compound	case	theory	remark	result
amorphous SiO2 with 4.1 OH per nm²	reaction C5H10F3OSi* + H* → C5H11F3OSi at a full inhibitor layer of (dimethylamino)dimethyl(3,3,3-trifluoropropyl)silane (bound by SiMe2(C2H4CF3)(NMe2) + H* → SiC5H10F3* + C2H7N; 2.1 per nm²), 1.45 nm² cell	transition-state theory on r2SCAN+rVV10	this method missed its lab check on layers' densities and losses; one patch of a glass that a learned potential made; the reference surface relaxed to a lower form; the slab has a lower form	−k_B d ln k_des/d(1/T) of the gaseous product at 250 °C 0.77 eV; log10(ν_des / s⁻¹) of the gaseous product at 250 °C 17.9; log10[k_des(product) (s⁻¹)] at 250 °C 10.4
bare (110) face of NiAl	reaction Hf(MeCp)2Me(OMe) → Hf(MeCp)2(OMe)* + Me* (Hf(MeCp)2Me(OMe) = methoxo(methyl)bis(methylcyclopentadienyl)hafnium), 0.92 nm² of surface per supercell	r2SCAN+rVV10	not checked against measurements	reaction energy with the products still adsorbed and the surface annealed, referenced to the separated reactants -0.87 eV
wurtzite CoO(0001) with 5.7 bridging OH per nm² (a model of cobalt's native oxide)	reaction HfCp(NMe2)3 → Hf(C5H5)(NMe2)2* + NMe2* (HfCp(NMe2)3 = (cyclopentadienyl)tris(dimethylamido)hafnium), 1.40 nm² cell	r2SCAN+rVV10	-	Bader atomic charge of the Co atom taking part in the reaction, at the transition state 1.23 e; Bader atomic charge of the O atom taking part in the reaction, at the transition state -1.30 e; Bader atomic charge of the Hf atom taking part in the reaction, at the transition state 2.51 e; Bader atomic charge of the N atom taking part in the reaction, at the transition state -1.14 e
ruthenium (0001) surface with an ordered (2×2) oxygen adlayer in hcp hollows at 1/4 monolayer coverage	reaction [C4H9S]* + HfCl4 → Cl* + [C4H9S]HfCl3 at a full inhibitor layer of butanethiol (bound by BuSH → C4H9S* + ½ H2; 5.7 per nm²), 1.76 nm² surface unit cell, gas-phase pressure of 10 Pa	transition-state theory on rev-vdW-DF2//r2SCAN+rVV10	not checked against measurements; from a constrained structure, not a true saddle; the top may be a constrained point on the way into the layer; with estimated vibrations	Arrhenius parameter E_a for the rate constant from the adsorbed state at 250 °C 2.68 eV; log10 k_fwd (k_fwd in s⁻¹, adsorbed reactant) at 250 °C -13.7; log10 of the reaction probability at 250 °C -28.6
bare (110) face of tungsten	reaction Hf(NMe2)4 → C8H23HfN4* + H* (by C-H scission; Hf(NMe2)4 = tetrakis(dimethylamido)hafnium) at a full inhibitor layer of benzenethiol (bound by PhSH → C6H5S* + ½ H2; 2.0 per nm²), less one molecule per cell,, 1.48 nm² of surface per supercell	r2SCAN+rVV10	not checked against measurements	ΔE_TS (vs. separated reactants) -1.98 eV; E_TS − E_IS, with the adsorbed state as initial state (IS) 0.36 eV; ΔE_TS = E_TS(with inhibitor) − E_TS(without inhibitor), best site on each surface 1.64 eV; reaction energy to the adsorbed products, relative to the separated reactants -2.70 eV
a-HfO2 with 6.7 F/nm²	reaction HfCl4 → HfCl4* (between the inhibitors) at a full inhibitor layer of aniline (bound by aniline → aniline*; 3.3 per nm²), less one molecule per cell,, 1.19 nm² of surface per supercell	HSE06-D3(BJ)//r2SCAN+rVV10	not checked against measurements; a lower path may exist; one patch of a glass that a learned potential made; the slab has a lower form; the top may be a constrained point on the way into the layer	ΔE_TS (vs. separated reactants) -1.06 eV; E_TS − E_IS, with the adsorbed state as initial state (IS) 0.59 eV
bare (100) face of TiN	reaction Ru(EtCp)2 → C14H17Ru* + H* (by C-H scission, on the surface's metal atoms; Ru(EtCp)2 = bis(ethylcyclopentadienyl)ruthenium) at a full inhibitor layer of (dimethylamino)dimethyl(octyl)silane (bound by SiMe2(nOct)(NMe2) → SiC12H28N* + ½ H2; 1.1 per nm²), less one molecule per cell,, 1.78 nm² of surface per supercell	r2SCAN+rVV10	not checked against measurements	reaction energy to the adsorbed products, relative to the separated reactants -0.67 eV
bare (111) face of copper	reaction Si(NCO)4 → Si(NCO)3* + NCO* at a full inhibitor layer of aniline (bound by aniline → C6H6N* + ½ H2; 5.4 per nm²), 1.48 nm² surface unit cell, gas-phase pressure of 10 Pa	transition-state theory on r2SCAN+rVV10	not checked against measurements; a surface atom is drawn up, over an unknown barrier; from a constrained structure, not a true saddle; its electronic state is in doubt; the final products' energy is unknown; with estimated vibrations	common logarithm of the net per-site reaction rate in s⁻¹ at 150 °C, competition from other reactions ignored -38.6; common logarithm of the net per-site reaction rate in s⁻¹ at 250 °C, competition from other reactions ignored -31.6; common logarithm of the net per-site reaction rate in s⁻¹ at 350 °C, competition from other reactions ignored -26.9
bare c-TaN(100) (distorted)	MoO2Br2 adsorbed, 1.54 nm² surface unit cell, gas-phase pressure of 10 Pa	transition-state theory on optB88-vdW//r2SCAN+rVV10	not checked against measurements; its electronic state is in doubt; the ideal slab's distortion is peculiar to this cell	common logarithm of the fraction of sites occupied by the intact molecule at equilibrium at 250 °C, disregarding reactions 0.0
amorphous MoO3 with 4.1 × 10¹⁴ OH/cm² (model of Mo native oxide)	reaction O-H* + RuCp2 → O-Ru(C5H5)* + CpH (RuCp2 = bis(cyclopentadienyl)ruthenium), 1.46 nm² of surface per supercell	HSE06-D3(BJ)//r2SCAN+rVV10	not checked against measurements; its electronic state is in doubt; one patch of a glass that a learned potential made	reaction energy including product desorption, relative to the separated reactants 0.53 eV
a-Al2O3 with 7.2 F/nm²	reaction Ru(dmbd)(CO)3 → Ru(dmbd)(CO)2* + CO (Ru(dmbd)(CO)3 = tricarbonyl(2,3-dimethylbutadiene)ruthenium), 1.11 nm² of surface per supercell	r2SCAN+rVV10	this method missed its lab check on barriers; one patch of a glass that a learned potential made; the slab has a lower form	E_TS − E_IS, with the adsorbed state as initial state (IS) 1.52 eV; ΔE_TS (vs. separated reactants) 0.29 eV
bare (110) face of molybdenum	reaction MoF6 → MoF5* + F* at a full inhibitor layer of 3-hexyne (bound by hexyne → C6H9* + ½ H2; 3.3 per nm²), 1.54 nm² of surface per supercell	r2SCAN+rVV10	-	transition-state Mo-F distance of the reacting pairs, shorter of the two 2.05 Å; longer of the two Mo-F distances involved in the reaction at the transition state 2.57 Å; reacting Mo–Mo distance in the transition state 4.20 Å
bare Ir(111)	reaction Ru(tmm)(CO)3 → C7H5O3Ru* + H* (by C-H scission; Ru(tmm)(CO)3 = tricarbonyl(trimethylenemethane)ruthenium) at a full inhibitor layer of aniline (bound by aniline → aniline*; 1.3 per nm²), 1.59 nm² cell	rev-vdW-DF2//r2SCAN+rVV10	not checked against measurements; other bonds change too	ΔE_TS (vs. separated reactants) -2.44 eV; ΔE_TS = E_TS(with inhibitor) − E_TS(without inhibitor), best site on each surface -0.15 eV; reaction energy to the adsorbed products, relative to the separated reactants -2.94 eV
OH/H-terminated Si(100)-(2×1) (one of each per dimer, all OH on the same side of the dimer row)	reaction Si-H* + MoCl5 → Si-MoCl4* + HCl, 1.18 nm² of surface per supercell	r2SCAN+rVV10	-	length of the new Mo-Si bond in the product 2.49 Å
bare TiSi2 (C54) (001)	reaction Ru(PhEt)(Et-chd) → Ru(PhEt)* + Et-chd* (with further changes of bonds; Ru(PhEt)(Et-chd) = (1-ethyl-1,4-cyclohexadiene)(ethylbenzene)ruthenium), 1.57 nm² of surface per supercell	r2SCAN+rVV10	this method missed its lab check on barriers; a higher saddle may lie on the way; crowded by its periodic images; other bonds change too; the adsorbed molecule has a nearly broken bond; the saddle may be that of another motion; the slab has a lower form	E_TS − E_IS, with the adsorbed state as initial state (IS) 0.39 eV
hydroxylated rutile SnO2(110), with 4.7 terminal OH and 4.7 bridging OH per nm²	reaction O-H* + Ru(tmm)(CO)3 → O-Ru(CO)3(tmm·H)* (Ru(tmm)(CO)3 = tricarbonyl(trimethylenemethane)ruthenium), 1.29 nm² cell	ωB97M-V//r2SCAN+rVV10	not checked against measurements; other bonds change too; sensitive to the slab's thickness	reaction energy to the adsorbed products, relative to the separated reactants -0.46 eV